Computed values

Q: What does r²SCAN+U+rVV10 give for VInNa₂Cl₆ (P1, triclinic)?
A: The effective density of valence states at 300 K is 1.3e+20 per cm³, the distance to the next valence band of its spin is 0.58 eV and the distance to the valence top of the other spin is 0.13 eV.

Q: What does r²SCAN+U give for V₂Mn₃O₈ (Cmce, orthorhombic)?
A: The effective density of valence states at 300 K is 2.1e+20 per cm³, the distance to the next valence band of its spin is 0.00 eV and the distance to the valence top of the other spin is 0.29 eV.

Q: What does r²SCAN+U+rVV10 give for RhNiCsBr₆ (P312, trigonal)?
A: The effective density of valence states at 300 K is 1.6e+21 per cm³, the distance to the next valence band of its spin is 0.00 eV and the distance to the valence top of the other spin is 0.00 eV.

Task: estimate the r²SCAN+rVV10 result for NpRb₂Cl₆ (Fm-3m, cubic).
Answer: effective density of valence states at 300 K 6.3e+20 per cm³, distance to the next valence band of its spin 0.00 eV and distance to the valence top of the other spin 1.25 eV

Q: What does r²SCAN+U give for RbVS₂O₈ (P-3, trigonal)?
A: The effective density of valence states at 300 K is 6.3e+20 per cm³, the distance to the next valence band of its spin is 0.09 eV and the distance to the valence top of the other spin is 1.56 eV.

Q: What does r²SCAN+U give for Co₂K₃O₄ (C2/c, monoclinic)?
A: The effective density of valence states at 300 K is 2.7e+20 per cm³, the distance to the next valence band of its spin is 0.12 eV and the distance to the valence top of the other spin is 0.38 eV.

Q: What does r²SCAN+rVV10 give for C24H32N10NiO10 (P-1)?
A: The effective density of valence states at 300 K is 3.8e+20 per cm³, the distance to the next valence band of its spin is 0.02 eV and the distance to the valence top of the other spin is 0.07 eV.

Q: What does r²SCAN give for NaLaTc2O8 (I-4)?
A: The effective density of valence states at 300 K is 1e+21 per cm³, the distance to the next valence band of its spin is 2.74 eV and the distance to the valence top of the other spin is 0.14 eV.

Q: What does r²SCAN+U give for Mg2CrV3O8 (R-3)?
A: The effective density of valence states at 300 K is 6.2e+20 per cm³, the distance to the next valence band of its spin is 0.19 eV and the distance to the valence top of the other spin is 1.21 eV.

Q: What does HSE give for C₅H₉EuN₂O₈ (C222₁, orthorhombic)?
A: The effective density of valence states at 300 K is 1.7e+20 per cm³.

Q: What does r²SCAN+rVV10 give for C₃H₄EuN₄O₃ (P2₁/c, monoclinic)?
A: The effective density of valence states at 300 K is 2.8e+21 per cm³ and the distance to the next valence band of its spin is 0.00 eV.

Q: What does r²SCAN+U give for MgFe2SnO6 (R3)?
A: The effective density of valence states at 300 K is 1.4e+20 per cm³, the distance to the next valence band of its spin is 0.00 eV and the distance to the valence top of the other spin is 0.06 eV.

Q: What does r²SCAN give for Ag2SnF7 (C2/c)?
A: The effective density of valence states at 300 K is 4.3e+20 per cm³, the distance to the next valence band of its spin is 0.00 eV and the distance to the valence top of the other spin is 0.23 eV.

Task: estimate the r²SCAN result for BaPuAs₂O₈ (C2/m, monoclinic).
Answer: effective density of valence states at 300 K 2e+20 per cm³, distance to the next valence band of its spin 0.23 eV and distance to the valence top of the other spin 1.02 eV

Task: estimate the r²SCAN+U result for ZnMnTi(PO4)3 (Cc).
Answer: effective density of valence states at 300 K 8.2e+19 per cm³, distance to the next valence band of its spin 0.25 eV and distance to the valence top of the other spin 1.01 eV

Task: estimate the r²SCAN+rVV10 result for Sn₂UF₈ (C2/m, monoclinic).
Answer: effective density of valence states at 300 K 1.1e+21 per cm³, distance to the next valence band of its spin 0.00 eV and distance to the valence top of the other spin 1.81 eV

Task: estimate the r²SCAN+U result for GaCoTlF₆ (C2, monoclinic).
Answer: effective density of valence states at 300 K 1.9e+21 per cm³, distance to the next valence band of its spin 0.04 eV and distance to the valence top of the other spin 0.51 eV

Q: What does r²SCAN+U give for CrCaP₂O₇ (P-1, triclinic)?
A: The effective density of valence states at 300 K is 1.4e+21 per cm³, the distance to the next valence band of its spin is 0.01 eV and the distance to the valence top of the other spin is 2.71 eV.

Q: What does r²SCAN+U give for NiCo₂Mn₃P₆O₂₄ (P1, triclinic)?
A: The effective density of valence states at 300 K is 9.4e+20 per cm³, the distance to the next valence band of its spin is 0.00 eV and the distance to the valence top of the other spin is 0.02 eV.

Task: estimate the r²SCAN+rVV10 result for NpBr₃ (Cmcm, orthorhombic).
Answer: effective density of valence states at 300 K 6.6e+20 per cm³ and distance to the next valence band of its spin 0.00 eV

Task: estimate the r²SCAN+U result for NiMg₃₀SrO₃₂ (P4/mmm, tetragonal).
Answer: effective density of valence states at 300 K 3e+20 per cm³, distance to the next valence band of its spin 0.11 eV and distance to the valence top of the other spin 0.49 eV

Task: estimate the r²SCAN+U result for CrMgF₅ (P2₁/c, monoclinic).
Answer: effective density of valence states at 300 K 4.2e+20 per cm³, distance to the next valence band of its spin 0.00 eV and distance to the valence top of the other spin 2.00 eV

Q: What does r²SCAN+rVV10 give for C₁₂H₈CoCuN₈O₄ (C2/c, monoclinic)?
A: The effective density of valence states at 300 K is 1.2e+21 per cm³, the distance to the next valence band of its spin is 0.00 eV and the distance to the valence top of the other spin is 0.17 eV.

Q: What does r²SCAN give for RuSnLi₄O₆ (C2, monoclinic)?
A: The effective density of valence states at 300 K is 4.5e+20 per cm³, the distance to the next valence band of its spin is 2.11 eV and the distance to the valence top of the other spin is 0.56 eV.